First-principles data

* CoFeAlO$_{4}$ [P4$_{1}$22]: r²SCAN+U and HSE06 highest polar longitudinal optical phonon frequency 737 cm⁻¹
* Ag$_{3}$AsO$_{4}$ [R3c]: DFT (r2SCAN) maximum phonon frequency 813 cm⁻¹, highest LO phonon frequency at Γ 813 cm⁻¹, mean vibrational frequency 277 cm⁻¹, θ$_{D}$ (from mean phonon frequency) 531 K, widest gap in the phonon density of states 275 cm⁻¹, zero-point energy (ZPE) 51.5 meV per atom
* CuSn$_{2}$As$_{3}$ [Cc], at 300 K: r²SCAN+rVV10 (remark: metallic, and in good metals electrons carry most of the heat; the lattice part leaves out scattering by electrons, so may be too high) intragranular κ$_{lat}$ along the a axis (grain size 100 nm) 5.0 W/(m K), single-grain lattice thermal conductivity κ$_{l}$ (b axis, 100 nm grain) 4.7 W/(m K), κ$_{L}$ ∥ c (within one 100 nm grain) 5.1 W/(m K)
* double perovskite Ba$_{2}$DySbO$_{6}$: DFT (r2SCAN) effective LO phonon energy ħω_LO 55 meV